{"formula": "Cd2Hg2SeTe3", "sg": "Pmm2, orthorhombic", "xc": "N12", "Voigt–Reuss–Hill shear modulus [GPa]": 14.40, "Hill Young's modulus EH [GPa]": 38.52, "Hill-averaged Poisson ratio": 0.338, "longitudinal sound velocity vl (polycrystalline) [km/s]": 2.952, "vt (polycrystal) [km/s]": 1.461, "Debye temperature from elastic constants [K]": 151.5}
{"formula": "PtS2O8", "sg": "C2/m", "xc": "HSE06+D3", "calculated electronic band gap [eV]": 3.62}
{"formula": "NiPd3Ag", "sg": "C2/c, monoclinic", "xc": "DFT (PBEsol)", "remark": "doubtful: it relaxed to a cell whose proportions differ from the given one's by over 8%", "net magnetic moment μ [μ_B/atom]": 0.30}
{"formula": "Sr2PBr", "sg": "I41/amd, tetragonal", "xc": "DFT (PBEsol)", "remark": "doubtful", "average high-frequency dielectric constant": 6.300, "static refractive index n(0) averaged over directions": 2.510}
{"formula": "HgS", "sg": "R3m, rhombohedral", "measured": "HgS (phase not stated): density 8.1 g/cm³ (given as specific gravity)", "xc": "DFT (r2SCAN)", "volumetric mass density [g/cm³]": 7.413, "avg. NN distance rNN [Å]": 2.565, "a [Å]": 4.194, "c lattice constant [Å]": 51.31, "Hg-site bond length averaged over the 4 nearest neighbours [Å]": 2.568}
{"formula": "Ti4CoAg", "sg": "P4/mmm, tetragonal", "xc": "WC", "calculated electronic band gap [eV]": 0.00}
{"formula": "WCo2Ni", "sg": "I4/mmm, tetragonal", "xc": "SevenNet-0 (machine-learned potential)", "remark": "without LO-TO splitting", "highest Γ-point phonon frequency [cm^-1]": 231}
{"formula": "In2Ga3As2Sb3", "sg": "R3m, rhombohedral", "case": "(10-10) biaxial strain, ε = +0.5%", "xc": "DFT (r2SCAN)", "strain along the (10-10) plane normal [%]": -0.407}
{"formula": "NaRa2O6I", "sg": "Fm-3m, cubic", "xc": "DFT (PBEsol)", "static dielectric constant κ": 13.1}
{"formula": "LaIr2B2N", "sg": "I4/mmm, tetragonal", "case": "+1.6% [001] uniaxial strain", "xc": "hybrid DFT (HSE06)", "mean density of states in a window of roughly ±0.2 eV centred on EF [states/eV per atom]": 0.103, "elastic strain energy [meV atom⁻¹]": 2.400, "uniaxial stress σ (positive in tension) [GPa]": 4.011}
{"formula": "BaScAgSe3", "sg": "Cmcm, orthorhombic", "case": "using the BaYAgSe3 cell parameters", "xc": "hybrid DFT (HSE06)", "calculated electronic band gap [eV]": 1.90}
{"formula": "Sc3HfCu2", "sg": "P4/mmm, tetragonal", "xc": "optB88-vdW", "mean density of states in a window of roughly ±0.2 eV centred on EF [states/eV per atom]": 0.972}
{"formula": "TaRhNi", "sg": "P63/mmc", "xc": "DFT (r2SCAN)", "volume per atom [Å³/atom]": 13.9}
{"formula": "TiAu3In2", "sg": "P4/mmm, tetragonal", "xc": "DFT (PBEsol)", "c-axis Drude plasma frequency [eV]": 4.459, "direction-averaged ρλ [10⁻¹⁶ Ω m²]": 13.02, "resistivity–mean free path product in the basal plane [10⁻¹⁶ Ω m²]": 12.00, "ρ0 × λ (∥ c) [10⁻¹⁶ Ω m²]": 15.68, "Hill-averaged Poisson ratio": 0.440, "longitudinal sound velocity vl (polycrystalline) [km/s]": 3.181}
{"formula": "V5W3", "sg": "Cmmm", "xc": "rSCAN", "calculated electronic band gap [eV]": 0.00}
{"formula": "Rb2PI5", "sg": "I4mm", "xc": "hybrid DFT (HSE06)", "frequency of the lowest Γ-point optical mode (negative values denote imaginary frequencies) [cm^-1]": 13.00}